Calculated properties

Task: estimate the HSE06 result for Co6 Ge1 Zn1 (space group P4/mmm) (in the ferromagnetic phase).
Answer: calculated band gap 0.00 eV

Task: estimate the PET-OMat-S (machine-learned potential) result for Ag2 Cu1 S4 Sn1 (space group I-42m).
Answer: bulk modulus 59 GPa

Task: estimate the PBEsol+DMFT result for Ta7 Ti1 (space group P4/mmm) (with the lattice vectors of TiW₇).
Answer: largest lasting moment of a d shell in the paramagnet 0.224 μB, largest instantaneous moment of a d shell 1.623 μB and mass enhancement of the quasiparticles 1.040

Task: estimate the Hartree-Fock+SOC result for Ir1 K1 Te2 (space group P-3m1).
Answer: volume 30.5 Å³ per atom

Q: What does SevenNet-0 (machine-learned potential) give for Cr1 Fe1 Ir2 (space group Pmmm) (remark: doubtful: it relaxed to a cell whose proportions differ from the given one's by over 8%)?
A: The formation energy is -0.20 eV per atom.

Q: What does PBEsol give for Cr1 Ni9 Ru2 (space group P4/mmm)?
A: The formation energy is 0.11 eV per atom.

Task: estimate the PET-OMat-S (machine-learned potential) result for Ag1 Al1 Cd2 Se4 (space group Cm) ([100] axis strained by +3%, remaining dimensions unchanged).
Answer: energy relative to the unstrained cell 5.155 meV/atom and uniaxial stress, positive in tension 1.956 GPa

Q: What does WC give for F4 Hg1 Sr1 (space group Cmcm) (remark: doubtful: it includes the strain energy of another functional's geometry)?
A: The formation energy is -2.67 eV per atom.